Q: What does r2SCAN+D3(BJ) give for neutral V(Ti) (site 2 of 3) in AlCu2Ti (P4mm) (supercell of 48 atoms)?
A: The electronic density of states near the Fermi level (within about 0.4 eV) is 0.551 states/eV per atom.